First-principles data

amorphous In-Ga-Zn-O (In:Ga:Zn = 2:1:1), H atom (neighbours In at 1.82 Å (which has 5 O), In at 2.07 Å (4 O); nearest O at 2.61 and 2.68 Å) at an O vacancy holding one H (charge -1; as H on metal; the missing O was bonded to 3 In and 1 Ga; nearest metals In at 1.8 Å, In at 2.4 Å, Ga at 2.6 Å, In at 3.5 Å and In at 3.6 Å) by r2SCAN (remark: such values missed their lab check, which had only other elements; a learned potential made the glass; it may ionize in a larger cell; metals trap two of the electrons, and in HSE06 such forms are almost never as stable as charge +1; includes a lasting rearrangement of the glass) => quadrupole coupling C_Q of ²H 0.042 MHz, field-gradient asymmetry η 0.57
amorphous InGaZnO4 of low density (4.75 g/cm³), H atom (neighbours Zn at 1.62 Å (which has 3 O), Zn at 1.68 Å (3 O); nearest O at 2.81 and 3.01 Å) at interstitial H (charge -1; as H on metal; nearest metals Zn at 1.6 Å, Zn at 1.7 Å, Ga at 3.7 Å, In at 3.8 Å and Zn at 3.9 Å) by LAK on r2SCAN geometries (remark: such values missed their lab check, which had only other elements; a learned potential made the glass; usually not the lowest form at this charge; includes a lasting rearrangement of the glass) => quadrupole coupling C_Q of ²H 0.061 MHz, field-gradient asymmetry η 0.64
amorphous ternary oxide containing gallium and zinc in a mole ratio of 2 to 1, H atom (of a hydroxyl; nearest O at 1.001 and 1.59 Å; its O has Ga at 1.86 Å (which has 4 O), Zn at 1.93 Å (4 O)) at interstitial H (charge +1; as a hydroxyl; nearest metals Zn at 2.3 Å, Ga at 2.4 Å, Zn at 2.6 Å, Zn at 2.8 Å and Ga at 3.1 Å) by HSE06 on r2SCAN geometries (remark: such values missed their lab check, which had only other elements; a learned potential made the glass) => quadrupole coupling C_Q of ²H 0.185 MHz, field-gradient asymmetry η 0.13
amorphous In-Ga-Zn-O (In:Ga:Zn = 5:1:6), H atom (of a hydroxyl; nearest O at 1.014 and 1.59 Å; its O has Zn at 2.02 Å (which has 4 O), In at 2.13 Å (5 O), In at 2.52 Å (6 O)) at interstitial H (charge +1; as a hydroxyl; nearest metals Zn at 2.5 Å, In at 2.5 Å, Ga at 2.6 Å, Zn at 2.7 Å and Zn at 3.0 Å) by LAK on r2SCAN geometries (remark: such values missed their lab check, which had only other elements; a learned potential made the glass; includes a lasting rearrangement of the glass) => quadrupole coupling C_Q of ²H 0.158 MHz, field-gradient asymmetry η 0.07
amorphous In-Ga-Zn-O (In:Ga:Zn = 1:3:2), H atom (of a hydroxyl; nearest O at 1.007 and 1.65 Å; its O has Ga at 1.88 Å (which has 4 O), In at 2.14 Å (5 O)) at interstitial H (charge +1; as a hydroxyl; nearest metals Ga at 2.4 Å, In at 2.7 Å, In at 2.7 Å, Ga at 3.0 Å and Zn at 3.3 Å) by HSE06 on r2SCAN geometries (remark: such values missed their lab check, which had only other elements; a learned potential made the glass) => quadrupole coupling C_Q of ²H 0.176 MHz, field-gradient asymmetry η 0.08
amorphous In2O3, H atom (neighbours In at 1.73 Å (which has 4 O), In at 2.00 Å (5 O); nearest O at 2.32 and 2.75 Å) at interstitial H (charge -1; as H on metal; nearest metals In at 1.7 Å, In at 2.0 Å, In at 3.0 Å, In at 3.1 Å and In at 3.1 Å) by r2SCAN (remark: such values missed their lab check, which had only other elements; a learned potential made the glass; usually not the lowest form at this charge; includes a lasting rearrangement of the glass) => quadrupole coupling C_Q of ²H 0.070 MHz, field-gradient asymmetry η 0.26
amorphous In-Ga-Zn oxide (In:Ga:Zn = 4:1:1), H atom (of a hydroxyl; nearest O at 0.987 and 1.69 Å; its O has In at 2.12 Å (which has 6 O), In at 2.27 Å (4 O), In at 2.48 Å (6 O)) at interstitial H (charge -1; as a hydroxyl; nearest metals In at 2.3 Å, Zn at 2.4 Å, In at 2.5 Å, Zn at 2.5 Å and In at 2.7 Å) by HSE06 on r2SCAN geometries (remark: such values missed their lab check, which had only other elements; a learned potential made the glass; it may ionize in a larger cell; metals trap two of the electrons, and in HSE06 such forms are almost never as stable as charge +1) => quadrupole coupling C_Q of ²H 0.222 MHz, field-gradient asymmetry η 0.08
amorphous ternary oxide containing indium and zinc in a mole ratio of 1 to 2, H atom (neighbours Zn at 1.78 Å (which has 3 O), In at 1.86 Å (3 O); nearest O at 2.53 and 2.60 Å) at an O vacancy holding two H (charge 0; as two H on metals; the missing O was bonded to 4 In; nearest metals In at 2.3 Å, In at 2.6 Å, In at 2.6 Å, In at 2.8 Å and Zn at 3.0 Å) by LAK on r2SCAN geometries (remark: such values missed their lab check, which had only other elements; a learned potential made the glass) => quadrupole coupling C_Q of ²H 0.045 MHz, field-gradient asymmetry η 0.77